First-principles data

RaAu2SiS4 [I222] by r2SCAN => bulk modulus 34 GPa
HgCd2Pt3Te6Cl6 [P-31m] by r²SCAN+rVV10 => bulk modulus 30 GPa